Computed values

* β-Si3N4 (0001) surface without adsorbates, C atom (bonded to 2 O and C, and to N of the surface) of intact adsorbed acetic acid, surface concentration Γ = 0.67 nm⁻²: PBEsol ΔSCF on r²SCAN+rVV10 geometries (remark: not checked against measurements; the surface is metastable, as it has a lower form; at best metastable, as a reacted form is lower) C 1s CLS vs. the C site with 2 O and one C as bonded neighbors in gas-phase AcOH -0.62 eV
* hydroxylated monoclinic HfO2(-111), with 2.3 terminal OH and 2.3 bridging OH per nm², C atom (bonded to H and 2 C; one of 3 alike) of intact adsorbed MgCp2, coverage 0.76 per nm²: r²SCAN ΔSCF on r²SCAN+rVV10 geometries (remark: not checked against measurements; partly dissociated, with a bond stretched by over 18%) C 1s CLS (zero at C attached to H, 2 C and Mg in gas-phase Mg(Cp)2) -1.72 eV, initial-state part of the C 1s shift (relative to C bonded to H, 2 C and Mg in gaseous MgCp2) -0.38 eV, final-state (screening) part of the C 1s shift (relative to C bonded to H, 2 C and Mg in gaseous MgCp2) -1.34 eV